First-principles data

SnSiN2 (Ima2) was studied in evGW0@PBEsol, where its calculated E_g (direct) equals 2.408 eV.
Within B3PW91, ordered Si0.125Ge0.875 (P-4m2, No. 115) (3 GPa) is found to have a calculated energy band gap of 1.34 eV.